Crystal & System & Functional & Remark & Result \\
\hline
amorphous SiO$_{2}$ with 4.1 OH/nm² & reaction CoCp(CO)2 → Co(C5H5)(CO)* + CO (CoCp(CO)2 = dicarbonyl(cyclopentadienyl)cobalt), 1.45 nm² cell, gas at 10 Pa & transition-state theory on HSE06-D3(BJ)//r2SCAN+rVV10 & r2SCAN+rVV10 missed its lab check on sticking probabilities; one patch of a glass that a learned potential made; the slab has a lower form; with estimated vibrations & log10(net TOF / s⁻¹) at 150 °C, without competing reactions -13.6; log10(net TOF / s⁻¹) at 250 °C, without competing reactions -11.0; log10(net TOF / s⁻¹) at 350 °C, without competing reactions -9.3; log10(net TOF / s⁻¹) at 450 °C, without competing reactions -8.0 \\
Si$_{0.5}$Ge$_{0.5}$(100)-(2×1) with its dimer atoms each bearing one F & etch step F2(g) → F (on a further Ge) + F (on its neighbour Ge and a further Ge), with the surface's Ge-Ge parted (the first reaction of F2 near the Si-Ge back bond of (*Ge)2SiF2; once the site has reacted with 1 F2), at a site where one Ge atom starts bonded to Si at 2.37, Ge at 2.43, Ge at 2.44, Ge at 2.44 Å, 1.22 nm² cell & transition-state theory on HSE06-D3(BJ)//r2SCAN+rVV10 & r2SCAN+rVV10 missed its lab check on barriers; another bond may react more easily; one random arrangement of the alloy & log10 of the reaction rate per free site (s⁻¹) from the gas at 1 Torr and 25 °C 2.0; log10 of the reaction rate per free site (s⁻¹) from the gas at 1 Torr and 250 °C 2.6; log10 of the reaction rate per free site (s⁻¹) from the gas at 1 Torr and 600 °C 3.0 \\